First-principles data

- c-In$_{2}$O$_{3}$, Mg$_{In}$–Mg$_{In}$ pair, charge 0, on the In site with 6 O at 2.13 to 2.23 Å, atom: Mg with 6 O at 2.04 to 2.12 Å, part of the defect: PBEsol ΔSCF on r²SCAN geometries (remark: such values missed their lab check, which had only other elements; the frozen core may make Mg's shifts 10 to 20% too large) Mg 2p core-level binding energy shift relative to substitutional Mg on the In site in charge state -1 0.34 eV
- zinc blende BN, Mg$_{B}$–O$_{N}$ pair, charge 0, atom: Mg with 1 O at 1.81 Å and 3 N at 1.82 Å, part of the defect: HSE06 ΔSCF on r²SCAN geometries (remark: such values missed their lab check, which had only other elements; the frozen core may make Mg's shifts 10 to 20% too large) Mg 2p core-level binding energy shift relative to substitutional Mg on the B site in charge state -1 1.45 eV